Computed values

At the r²SCAN+rVV10 with HSE06 band edges level, P4/mmm PdHg(111) on R3m Ga3PO7(11-20) (remark: this method failed a lab check: a barrier's change between two metals on one substrate) shows an electron injection barrier of 2.62 eV and a hole injection barrier of 2.85 eV.

At the r²SCAN+rVV10 with HSE06 band edges level, an Ir(111) coating on BaF2(111) (fluorite structure) shows an electron injection barrier of 4.28 eV.

According to r²SCAN+rVV10 with HSE06 band edges, hexagonal WC(10-10) on a monoclinic HfO2(11-1) substrate (remark: this method failed a lab check: a barrier's change between two metals on one substrate) has an electron injection barrier of 2.92 eV and a hole injection barrier of 2.75 eV.

According to r²SCAN+rVV10 with HSE06 band edges, a Pb(111) coating on Li3PO4(010) (lithiophosphate structure) has an electron injection barrier of 4.35 eV.

According to r²SCAN+rVV10 with HSE06 band edges, Pnma NiSi(011) on C2/m GaTe(20-1) (remark: this method failed a lab check: a barrier's change between two metals on one substrate) has an electron injection barrier of 0.70 eV and a hole injection barrier of 0.95 eV.

According to r²SCAN+rVV10 with HSE06 band edges, Pnma NiGe(001) on P63/mmc BN(0001) (remark: this method failed a lab check: a barrier's change between two metals on one substrate) has an electron injection barrier of 2.83 eV and a hole injection barrier of 2.69 eV.

At the r²SCAN+rVV10 with HSE06 band edges level, P4/mmm NbRu(101) on Pnma Sb2S3(100) (remark: this method failed a lab check: a barrier's change between two metals on one substrate) shows an electron injection barrier of 0.55 eV and a hole injection barrier of 1.23 eV.

At the r²SCAN+rVV10 with HSE06 band edges level, fcc Al(111) on a cubic Cs2SnCl6(111) substrate (remark: this method failed a lab check: a barrier's change between two metals on one substrate) shows an electron injection barrier of 0.27 eV and a hole injection barrier of 3.65 eV.